| Formula | Symmetry | Method | V/N [Å3/atom] |
|---|---|---|---|
| HfZrTiNi4AsP3 | Pm | SevenNet-0 (machine-learned potential) | 15 |
| rhombohedral ScYAsBi | R3m, rhombohedral | PET-OMat-S (machine-learned potential) | 26 |